Computed values

[ωB97M-V/SMD//B3LYP-D4 with no outer waters] aqueous conversion of [Ti(HPO4)2(OH)2(H2O)]²⁻ (distorted octahedral, singlet, ligand bound by 3 phosphoryl O, protonated at phosphoryl O ×2) to [Ti(HPO4)2(OH)2]²⁻ (trigonal bipyramidal, singlet, ligand bound by 3 phosphoryl O, protonated at phosphoryl O ×2), balanced by liquid water; ligand, in any protonation state: phosphate (remark: not checked against measurements): ΔG° at 25 °C = -1.4 kJ/mol
[r2SCAN-D4/SMD//B3LYP-D4 with no outer waters] aqueous conversion of [WCl2(OH)3(H2O)]⁻ (octahedral, triplet) to [WCl2(OH)3]⁻ (trigonal bipyramidal, triplet), water in the balanced reaction taken as liquid (remark: not checked against measurements): ΔG° at 25 °C = -2.5 kJ/mol
[PBE0-D3(BJ)/SMD//B3LYP-D4 with no outer waters] aqueous conversion of [WO(C6H6O7)(OH)(H2O)] (distorted octahedral, doublet, ligand bound by 1 alcohol OH and 2 carboxyl O, protonated at carboxyl O and coordinated alcohol O) to [WO(C6H7O7)(OH)2] (octahedral, doublet, ligand bound by 1 alcohol OH and 2 carboxyl O, protonated at carboxyl O ×2 and coordinated alcohol O), balanced by liquid water; ligand, in any protonation state: citrate (remark: not checked against measurements): ΔG° at 25 °C = 16.7 kJ/mol
[LC-ωPBE-D3(BJ)/SMD//B3LYP-D4 with no outer waters] aqueous conversion of [Bi(SO4)2(H2O)6]⁻ (distorted dodecahedral, singlet, ligand bound by 2 sulfuryl O) to [Bi(SO4)2(H2O)5]⁻ (square antiprismatic, singlet, ligand bound by 3 sulfuryl O), balanced by liquid water; ligand, in any protonation state: sulfate (remark: not checked against measurements): ΔG° at 25 °C = 3.3 kJ/mol
[ωB97M-V/SMD//B3LYP-D4 with no outer waters] aqueous conversion of [Ca(SO4)(H2O)7] (square antiprismatic, singlet, ligand bound by 1 sulfuryl O) to [Ca(SO4)(H2O)5] (pentagonal bipyramidal, singlet, ligand bound by 2 sulfuryl O), balanced by liquid water; ligand, in any protonation state: sulfate (remark: not checked against measurements): ΔG° at 25 °C = -12.7 kJ/mol
[ωB97M-V/SMD//B3LYP-D4 with no outer waters] aqueous conversion of [MoO(H2PO4)(OH)2(H2O)2] (distorted octahedral, doublet, ligand bound by 1 phosphoryl O, protonated at phosphoryl O ×2) to [MoO(H2PO4)(OH)2(H2O)] (square pyramidal, doublet, ligand bound by 1 phosphoryl O, protonated at phosphoryl O ×2), balanced by liquid water; ligand, in any protonation state: phosphate (remark: not checked against measurements): ΔG° at 25 °C = 4.4 kJ/mol
[r2SCAN-D4/SMD//B3LYP-D4 with no outer waters] aqueous conversion of [Y(C2H4NO2)(OH)(H2O)5]⁺ (dodecahedral, singlet, ligand bound by 1 amine N and 1 carboxyl O) to [Y(C2H4NO2)(OH)(H2O)6]⁺ (square antiprismatic, singlet, ligand bound by 1 carboxyl O), balanced by liquid water; ligand, in any protonation state: glycinate (remark: not checked against measurements): ΔG° at 25 °C = 10.1 kJ/mol
[PBE0-D3(BJ)/SMD//B3LYP-D4 with no outer waters] aqueous conversion of [Bi(C2HO4)(H2O)6]²⁺ (dodecahedral, singlet, ligand bound by 2 carboxyl O, protonated at carboxyl O) to [Bi(C2HO4)(H2O)5]²⁺ (pentagonal bipyramidal, singlet, ligand bound by 2 carboxyl O, protonated at carboxyl O), balanced by liquid water; ligand, in any protonation state: oxalate (remark: not checked against measurements): ΔG° at 25 °C = 5.8 kJ/mol